Simulation summary

methylated amorphous SiO2 (a model of SiOCH), with 2.8 Si-CH3 and 1.4 OH per nm², carrying the product of O-H* + Ru(C6H6)(chd) → O-Ru(C6H6)(chd·H)*, reaction Ru(C6H6)(chd·H)* + H2 → Ru(chd·H)(H2)* + C6H6 (with further changes of bonds), 1.45 nm² cell by ωB97M-V//r²SCAN+rVV10 (remark: not checked against measurements; a lower path may exist; one patch of a glass that a learned potential made; the slab may have a lower form) => ΔE‡ (from the adsorbed state) 1.24 eV, transition-state level, with the zero of energy at the separated reactants 1.15 eV